First-principles data

Compound  Space group  Case  Theory  Remark  Result
CrBr2  P42/mnm  (001) surface, 3.7 Å film  r2SCAN+rVV10  -  electron affinity 4.75 eV
TiTaC2  I4_1/amd, No. 141  N substitutional on C (N_C), sublattice concentration 1/16  HSEsol  -  density of states within about 0.4 eV of the Fermi level 0.219 states/eV per atom
IrGa4Al  I4/mcm, No. 140  Sn substitutional on Ga (Sn_Ga), sublattice concentration 1/16  r2SCAN meta-GGA  doubtful  density of states within about 0.4 eV of the Fermi level 0.319 states/eV per atom
Ti2RhN (11-20) surface  R-3m, No. 166  film 5.8 angstroms in thickness  HISS  -  work function 3.51 eV
SrNiTeO6 (11-20) surface  P312, No. 149  film 7.5 angstroms in thickness  DFT (PBEsol)  doubtful: the gap is so narrow that the bands may be crossed or inverted  theoretical smallest direct gap 0.128 eV
V6MoAl  Amm2, No. 38  -  r2SCAN meta-GGA  -  lattice constant a 4.212 Å; lattice constant b 6.076 Å; lattice constant c 8.565 Å
Rh3Cu (11-20) surface  R-3m, No. 166  film 13.3 angstroms in thickness  BEEF-vdW  -  density of states within about 0.2 eV of the Fermi level 1.405 states/eV per atom
GaAlNAs  P2221  (110) surface, 10.7 Å film  DFT-LDA  -  electron affinity 4.91 eV
Ag2CrGaF8  Cmmm, No. 65  -  r2SCAN+rVV10  -  electron effective mass 0.59 m_e
CoPd3 (11-20) surface  R-3m, No. 166  film 8.1 angstroms in thickness  DFT (PBEsol)  -  magnetic moment 0.75 μB/atom
MgSc2Sn2  P4/mbm  neutral Mg vacancy, 30-atom cell  DFT (PBEsol)  -  density of states within about 0.4 eV of the Fermi level 0.617 states/eV per atom
In5Ga3Se4S4  P1, No. 1  neutral S-on-Se antisite defect (S_Se) (site 3 of 4), 32-atom supercell, elemental reference states  PET-MAD-S 1.6+D3(BJ) (machine-learned potential)  -  formation energy -0.26 eV
lanthanum iodide  Cmcm, No. 63  two-dimensional crystal, 2L  r2SCAN+D4  -  cleavage energy 0.18 J/m2
HfCo6As4  P-6m2  -  AM05  -  density of states within about 0.4 eV of the Fermi level 0.748 states/eV per atom
Ba3Hf2ZrP6  C2/m, No. 12  -  DFT (PBEsol)  -  bulk modulus 77 GPa
ilmenite cadmium metastannate  -  Si substitutional on O (Si_O), sublattice concentration 1/24  r2SCAN meta-GGA  -  lattice constant c 15.09 Å; mean distance from the doped site to its 3 nearest neighbours 1.950 Å; change in volume per atom 5.866 %
Co3Cu2  R-3m, No. 166  -  r2SCAN meta-GGA  -  formation energy 0.09 eV/atom
Ti5In2  C2/m, No. 12  Tl substitutional on In (Tl_In), sublattice concentration 1/8  DFT (PBEsol)  -  density of states within about 0.4 eV of the Fermi level 1.153 states/eV per atom
pyrite-type GeN2  -  C substitutional on Ge (C_Ge), sublattice concentration 1/16  DFT (PBEsol)  -  substitution energy 5.32 eV
A15 Ti3Ir  Pm-3n  Zn substituting for Ti, 8.33% Zn  DFT (PBEsol)  -  density of states within about 0.4 eV of the Fermi level 1.150 states/eV per atom
MgZr2Pt  -  slab model of the (110) surface, roughly 12 Å in thickness, outermost Mg sites occupied by Cd  r2SCAN meta-GGA  -  work function 3.97 eV
SnGe2SiO8  P2/m, No. 10  neutral missing Ge atom (V_Ge), 48-atom supercell, elemental reference states  r2SCAN+rVV10  doubtful: it includes the strain energy of another functional's geometry  formation energy 12.31 eV
W5Mo (110) surface  P4/mmm, No. 123  film 8.9 angstroms in thickness  r2SCAN+SOC  doubtful  density of states within about 0.2 eV of the Fermi level 0.760 states/eV per atom
AuAl  I4/mcm, No. 140  -  DFT (PBEsol)  -  density of states within about 0.4 eV of the Fermi level 0.276 states/eV per atom
Ga2BP3  Cm, No. 8  -  HSE06 hybrid DFT  -  theoretical band gap 1.53 eV
AuPSe4  P-1, No. 2  -  DD-r2SCANH  -  theoretical widest gap near the Fermi level 1.793 eV; theoretical gap between filled and empty levels 1.793 eV
In2Al3P2As3  Imm2, No. 44  neutral As-on-P antisite defect (As_P) (next to 4 Al), 30-atom supercell, elemental reference states  DFT-LDA  doubtful: it includes the strain energy of another functional's geometry  formation energy 0.09 eV
Zr2Ti2N3 (110) surface  C2/m, No. 12  film 9.0 angstroms in thickness  HSE06 hybrid DFT  -  density of states within about 0.2 eV of the Fermi level 0.351 states/eV per atom
In5AlAs6  Pm  Si substituting for In (site 5 of 5), 1 in 10  SCAN+rVV10  -  theoretical gap between filled and empty levels 0.000 eV
Fe2RuB3  R32, No. 155  -  r2SCAN meta-GGA  -  volume 8.8 Å³/atom
SrSnS2F  P4/nmm, No. 129  -  HSE06 hybrid DFT  -  density of states within about 0.2 eV of the Fermi level 0.148 states/eV per atom
YScSe2 (11-20) surface  R3m, No. 160  film 9.6 angstroms in thickness  HSE06 hybrid DFT  doubtful: it includes the strain energy of another functional's geometry  surface energy 0.98 J/m2